Simulation summary

1. B2NP (P3m1), under biaxial strain of -1.5% in the (11-20) plane: r2SCAN lattice constant a 2.862 Å, lattice constant c 4.784 Å, D_calc 3.228 g/cm³, mean nearest-neighbour distance 1.672 Å, d_min(P–first shell) 1.827 Å, maximum first-shell P–neighbour separation r_max 1.941 Å
2. In3PSb2 (Imm2): mTASK hole effective mass m_h* harmonically averaged over directions 0.080 m₀
3. Ba2CaNbO6 (C2/m), -4.5% uniaxial strain along [100], other dimensions held: PBEsol (remark: without LO-TO splitting) highest-frequency Γ mode without LO–TO splitting 770 1/cm
4. ordered SbSeI0.25Cl0.75 (Cm): rVV10 bulk modulus K 25 GPa
5. LiBeAs (P63/mmc): PET-OMat-S (machine-learned potential) (remark: without LO-TO splitting) highest-frequency Γ mode without LO–TO splitting 456 1/cm
6. Cu3Zn (P-6m2): rSCAN computed band gap 0.00 eV
7. rhombohedral graphite (C), (0001)-plane biaxial strain: -3.6%, cell clamped out of plane: r2SCAN+rVV10 mean nearest-neighbour distance 1.368 Å, d_min(C–first shell) 1.368 Å, maximum first-shell C–neighbour separation r_max 1.368 Å
8. NaTlS (P3m1): N12 elastic Debye temperature θ_D 124.6 K